First-principles data

Task: estimate the r2SCAN-D4//ωB97X-D3(BJ) result for gaseous VCpF (name: (cyclopentadienyl)fluorovanadium) (remark: not checked against measurements; a ground state's spin is unsure; the ion is at best metastable; a dipole-bound anion wouldn't show in this basis).
Answer: AEA 0.06 eV

Q: What does PBE0-D3(BJ)//ωB97X-D3(BJ) give for gaseous Ru(CO)3(NCMe) (name: (acetonitrile)tricarbonylruthenium) (remark: not checked against measurements; the ion may have a lower form)?
A: The adiabatic electron affinity (rearranged anion) is 1.14 eV.

Task: estimate the B2GP-PLYP-D3(BJ)//ωB97X-D3(BJ) result for gaseous AgO (name: silver monoxide) (remark: this method's mean absolute error is over its lab check's limit).
Answer: AEA 1.26 eV

Q: What does CCSD(T)//ωB97X-D3(BJ) give for gaseous Al(NMe2)3 (name: tris(dimethylamido)aluminium) (remark: not checked against measurements; the ion is at best metastable)?
A: The AEA is -0.22 eV and the vertical detachment energy of the anion is 0.60 eV.

Task: estimate the B2GP-PLYP-D3(BJ)//ωB97X-D3(BJ) result for gaseous Fe(CO)4(PMe3) (name: tetracarbonyl(trimethylphosphine)iron) (remark: not checked against measurements; the double hybrid and the other functionals disagree; spin-contaminated).
Answer: adiabatic EA with the anion optimized to a complex of weakly interacting fragments -1.83 eV

Task: estimate the B2GP-PLYP-D3(BJ)//ωB97X-D3(BJ) result for gaseous Cr(CO)4(SMe2) (name: tetracarbonyl(dimethyl sulfide)chromium) (remark: not checked against measurements; spin-contaminated; this method's vertical and adiabatic electronic energies are in an impossible order, so at least one is poor).
Answer: AEA 0.89 eV

Task: estimate the B2GP-PLYP-D3(BJ)//ωB97X-D3(BJ) result for gaseous N2H (name: diazenyl radical) (remark: not checked against measurements; the neutral has a lower form; this method's vertical and adiabatic electronic energies are in an impossible order, so at least one is poor).
Answer: adiabatic EA with the anion optimized to a complex of weakly interacting fragments 0.95 eV

Task: estimate the B2GP-PLYP-D3(BJ)//ωB97X-D3(BJ) result for gaseous ZrF4(PH3) (name: tetrafluoro(phosphine)zirconium) (remark: not checked against measurements).
Answer: adiabatic EA with the anion optimized to a complex of weakly interacting fragments 0.24 eV and vertical detachment energy (VDE) of the anion as a loosely bound fragment complex 2.01 eV

Q: What does PBE0-D3(BJ)//ωB97X-D3(BJ) give for gaseous MgCp(tBu) (name: (tert-butyl)(cyclopentadienyl)magnesium) (remark: not checked against measurements; the ion is at best metastable)?
A: The AEA is 0.11 eV and the vertical detachment energy of the anion is 0.58 eV.

Q: What does PBE0-D3(BJ)//ωB97X-D3(BJ) give for gaseous GaCl2(NiPr2) (name: dichloro(diisopropylamido)gallium) (remark: not checked against measurements)?
A: The AEA is 1.16 eV and the vertical detachment energy of the anion is 2.26 eV.

Task: estimate the r2SCAN-D4//ωB97X-D3(BJ) result for gaseous V(SiH3)3 (name: tris(silyl)vanadium) (remark: not checked against measurements).
Answer: adiabatic electron affinity (rearranged anion) 2.43 eV and anion vertical detachment energy (after anion rearrangement) 3.00 eV

Task: estimate the CCSD(T)//ωB97X-D3(BJ) result for gaseous SnH3(NEt2) (name: (diethylamido)trihydridotin) (remark: not checked against measurements; the ion is at best metastable).
Answer: AEA -0.20 eV and vertical detachment energy of the anion 1.17 eV

Task: estimate the ωB97M-V//ωB97X-D3(BJ) result for gaseous Ti(NHtBu)(OMe)2 (name: (tert-butylamido)dimethoxotitanium) (remark: not checked against measurements; a ground state's spin is unsure).
Answer: AEA 0.02 eV

Q: What does CCSD(T)//ωB97X-D3(BJ) give for gaseous ZrH(NHMe)3 (name: hydridotris(methylamido)zirconium) (remark: not checked against measurements; the ion is at best metastable)?
A: The AEA is -0.29 eV and the vertical detachment energy of the anion is 0.21 eV.

Task: estimate the ωB97M-V//ωB97X-D3(BJ) result for gaseous MgCp(SiMe3) (name: (cyclopentadienyl)(trimethylsilyl)magnesium) (remark: not checked against measurements; the ion is at best metastable).
Answer: AEA -0.07 eV and vertical detachment energy of the anion 0.44 eV

Q: What does ωB97M-V//ωB97X-D3(BJ) give for gaseous Cr(CO)3(OH2) (name: aquatricarbonylchromium) (remark: not checked against measurements; a ground state's spin is unsure)?
A: The AEA is 0.57 eV.

Task: estimate the CCSD(T)//ωB97X-D3(BJ) result for gaseous WF4(OH) (name: tetrafluoro(hydroxo)tungsten) (remark: not checked against measurements; a ground state's spin is unsure).
Answer: AEA 1.95 eV and vertical detachment energy of the anion 2.62 eV

Q: What does ωB97M-V//ωB97X-D3(BJ) give for gaseous RhO3 (name: rhodium trioxide) (remark: the double hybrid and the other functionals disagree; spin-contaminated)?
A: The AEA is 3.79 eV.

Q: What does B2GP-PLYP-D3(BJ)//ωB97X-D3(BJ) give for gaseous Ta(O)H (name: hydridooxotantalum) (remark: not checked against measurements; a ground state's spin is unsure; spin-contaminated; lacks much of the ion's spin-orbit lowering)?
A: The AEA is 1.21 eV.

Task: estimate the ωB97M-V//ωB97X-D3(BJ) result for gaseous As(iPr)2 (name: diisopropylarsenic) (remark: not checked against measurements).
Answer: AEA 0.93 eV

Task: estimate the B2GP-PLYP-D3(BJ)//ωB97X-D3(BJ) result for gaseous Zr(OMe)4(NCMe) (name: (acetonitrile)tetramethoxozirconium) (remark: not checked against measurements; the ion may have a lower form).
Answer: adiabatic electron affinity (rearranged anion) 0.13 eV

Q: What does PBE0-D3(BJ)//ωB97X-D3(BJ) give for gaseous ZrH (name: zirconium monohydride) (remark: a ground state's spin is unsure)?
A: The AEA is 0.62 eV.

Q: What does PBE0-D3(BJ)//ωB97X-D3(BJ) give for gaseous CuBr (name: copper monobromide)?
A: The AEA is 1.42 eV.

Q: What does r2SCAN-D4//ωB97X-D3(BJ) give for gaseous AuCl2 (name: gold dichloride)?
A: The AEA is 4.04 eV.